Computed values

Cu2SrGeS4 in I-42m was studied in r2SCAN meta-GGA, where its formation energy per atom equals -0.91 eV atom⁻¹.

GdLi2Au3 in P4/mmm, tetragonal was studied in HSE06 hybrid DFT (remark: doubtful: it includes the strain energy of another functional's geometry), where its formation energy per atom equals -0.57 eV atom⁻¹.

Within r2SCAN meta-GGA, Ta5Mo3N8 in Amm2, orthorhombic is found to have a formation energy per atom of -0.89 eV atom⁻¹.

Within MS1, CsRbTeSe in P3m1, trigonal is found to have a formation energy per atom of -1.03 eV atom⁻¹.

Ta5W4Co in P4/mmm was studied in DFT-LDA (remark: doubtful: it includes the strain energy of another functional's geometry), where its formation energy per atom equals -0.09 eV atom⁻¹.

vacancy-ordered double perovskite K2SnI6 in Fm-3m, cubic was studied in PET-OMat-S (machine-learned potential), where its formation energy per atom equals -0.96 eV atom⁻¹.

Hf2Cr2AlC3 in P63/mmc, hexagonal was studied in DFT (PBEsol), where its formation energy per atom equals -0.50 eV atom⁻¹.

Within r2SCAN+rVV10, Pt5GeP in P4/mmm, tetragonal is found to have a formation energy per atom of -0.30 eV atom⁻¹.

Within BEEF-vdW, EuCa2Sn4 in Immm, orthorhombic is found to have a formation energy per atom of -0.52 eV atom⁻¹.

SnGe in P63/mmc was studied in PET-OMAD-S (machine-learned potential), where its formation energy per atom equals 0.15 eV atom⁻¹.

Within DFT (PBEsol), GeBi2Se2Te2 in R-3m is found to have a formation energy per atom of -0.04 eV atom⁻¹.

Na2CdSnSSe3 in Cm, monoclinic was studied in DFT (PBEsol), where its formation energy per atom equals -0.69 eV atom⁻¹.

CaPb2S3 in P-3m1, trigonal was studied in DFT (PBEsol), where its formation energy per atom equals -1.10 eV atom⁻¹.

MgAgCl3 in R-3 was studied in DFT (PBEsol), where its formation energy per atom equals -1.31 eV atom⁻¹.

YPdAu4 in R3m was studied in HSE06 hybrid DFT, where its formation energy per atom equals -0.59 eV atom⁻¹.

Within vdW-DF2, LaPt4CuGa2 in R-3m, rhombohedral is found to have a formation energy per atom of -0.69 eV atom⁻¹.

TiGeSe in P4/nmm, tetragonal was studied in DFT (PBEsol), where its formation energy per atom equals -0.87 eV atom⁻¹.

PdCu5Sn2 in Pmm2, orthorhombic was studied in DFT (PBEsol), where its formation energy per atom equals -0.13 eV atom⁻¹.

ScTaCo in P4/nbm, tetragonal was studied in DFT (PBEsol), where its formation energy per atom equals -0.20 eV atom⁻¹.

Sc3Ag3CrSe8 in R-3m, rhombohedral was studied in DFT (PBEsol), where its formation energy per atom equals -0.89 eV atom⁻¹.

Within GAM, CaCuBr6 in R-3, rhombohedral (remark: doubtful: it includes the strain energy of another functional's geometry) is found to have a formation energy per atom of -0.62 eV atom⁻¹.

CsKMgPb in Ama2, orthorhombic was studied in DFT (PBEsol), where its formation energy per atom equals -0.13 eV atom⁻¹.

Within r2SCAN meta-GGA, CaMg2Pt in Cmcm, orthorhombic is found to have a formation energy per atom of -0.68 eV atom⁻¹.

ZrSeHBr in R3m, rhombohedral was studied in r2SCAN+D3(BJ), where its formation energy per atom equals -1.41 eV atom⁻¹.

Fe5Sn2Si in Cmmm, orthorhombic was studied in AM05 (remark: not the ground state; doubtful: it includes the strain energy of another functional's geometry), where its formation energy per atom equals -0.01 eV atom⁻¹.

ordered W0.75Mo0.25O3 in Pmmm, orthorhombic was studied in WC, where its formation energy per atom equals -2.12 eV atom⁻¹.

Sr4Ga2Ge2BiAs in Pm was studied in r2SCAN meta-GGA (remark: doubtful: it includes the strain energy of another functional's geometry), where its formation energy per atom equals -0.71 eV atom⁻¹.

LaCu2As2 in P-3m1, trigonal was studied in HSE06 hybrid DFT (remark: doubtful: it includes the strain energy of another functional's geometry), where its formation energy per atom equals -0.72 eV atom⁻¹.

Li2YScS4 in P2/m, monoclinic was studied in DFT-LDA, where its formation energy per atom equals -1.96 eV atom⁻¹.

Within DFT-LDA, MoNi7 in Fm-3m (remark: doubtful) is found to have a formation energy per atom of 0.01 eV atom⁻¹.

Within BEEF-vdW, Co3Ni5Si4 in P3m1, trigonal (remark: doubtful: it includes the strain energy of another functional's geometry) is found to have a formation energy per atom of -0.43 eV atom⁻¹.

Co2AuSn4 in R-3m, rhombohedral was studied in DFT (PBEsol), where its formation energy per atom equals -0.17 eV atom⁻¹.